[PET-OMAD-S (machine-learned potential)] Mo₂SeTe₃, free-standing 2D crystal, ΔL/L_0 = +1% along the in-plane direction orthogonal to a shortest lattice vector, other dimensions clamped: energy relative to the unstrained cell = 0.985 meV/atom, uniaxial stress, positive in tension = 0.923 N/m
[LAK] GaN, +3% (112̄0) biaxial strain: energy relative to the unstrained cell = 22.91 meV/atom, mean in-plane stress, positive in tension = 11.11 GPa